## Al2HfO5 [Cmcm]
HSE06 results
volume: 11.1 Å³/atom

## In7Pd22V3 [Fmmm]
r²SCAN results
volume: 15.8 Å³/atom

## AlGaLaO6Sm(111) [Pc]
r²SCAN results
surface energy: 1.41 J/m2

## Ga4Ir5MgPtZn [Imm2]
r²SCAN results
volume: 13.9 Å³/atom

## Ag3LiO12Ta4(011) [Pm]
r²SCAN results
surface energy: 1.14 J/m2

## FePd13 [C2/m]
r²SCAN results
magnetic moment: 0.57 μB/atom

## H2O2Zn2 [Pmn21]
an optimally tuned hybrid (PBE-based, with a spin-orbit correction) results
calculated excess of the least direct gap over the band gap, by the optimally tuned hybrid: 0.00 eV

## O40Ru12Sr7 [C2/m]
HSE06 results
calculated least direct gap: 1.82 eV